First-principles data

When a PbMgSSe(11$\bar{2}$0) slab (space group P$\bar{6}$m2) (6.0 Å film) is calculated with HISS, the calculated min. direct gap is 1.324 eV. When a SnCs$_2$Cl$_2$I$_2$(1 0 0) slab (space group I4/mmm) (5.5 Å film) is calculated with HSE06, the calculated min. direct gap is 3.490 eV. When bulk SnCs2Cl2I2 (I4/mmm) is measured, the optical gap is 2.62 eV (powder, diffuse reflectance). We ran HISS on a calcium carbonate(0 0 1) slab (space group P$\bar{1}$) (12.5 Å film) and found that its calculated min. direct gap is 7.147 eV. When Cu$_3$InO$_2$ (space group Cmce) is calculated with HSE06, the calculated min. direct gap is 1.001 eV. When SnPb$_2$SSe$_2$ (space group Imm2) is calculated with r2SCAN, the calculated min. direct gap is 0.205 eV. We ran HSEsol on the (100) surface of Ba2HgSb2 (space group Cmc21) (4.9 Å film) and found that its calculated min. direct gap is 1.600 eV. When a BaLi$_2$As$_2$(1 0 0) slab (space group I4/mmm) (13.5 Å film) is calculated with WC, the calculated min. direct gap is 0.425 eV. When TlTaF6 (space group R-3m) is calculated with HSE06, the calculated min. direct gap is 6.327 eV and the m$_h$* (harmonic average over directions) is 1.431 mₑ. When a Sn$_4$CdTe$_5$(1 1 0) slab (space group I4) (7.0 Å film) is calculated with HSE12s, the calculated min. direct gap is 1.212 eV. We ran HSE12 on a KCNSe(0 1 0) slab (space group P2$_1$/c) (7.5 Å film) and found that its calculated min. direct gap is 4.982 eV. We ran r2SCAN on a HgAsP(11$\bar{2}$0) slab (space group P3m1) (7.0 Å film) and found that its calculated min. direct gap is 0.539 eV. We ran HISS on a CuAgF$_6$(11$\bar{2}$0) slab (space group R$\bar{3}$) (7.9 Å film) and found that its calculated min. direct gap is 2.204 eV and its largest atomic spin magnetic moment is 0.111 μB. When indium(III) telluride (space group C2/m) is calculated with rVV10, the calculated min. direct gap is 0.453 eV. In the lab, In2Te3 (F-43m) shows a smallest direct gap of 1.14 eV (298 K). When a Cs$_2$Ge$_3$Te$_5$(0 1 0) slab (space group C2/m) (8.7 Å film) is calculated with r2SCAN+rVV10 (remark: doubtful: the gap is so narrow that the bands may be crossed or inverted), the calculated min. direct gap is 0.050 eV. We ran r2SCAN on tin sesquiselenide (space group Pnma) and found that its calculated min. direct gap is 0.697 eV. We ran r2SCAN+D3(BJ) on a two-dimensional crystal of TiHfSSe$_3$ (space group Pm) (2 layers) and found that its calculated min. direct gap is 0.231 eV.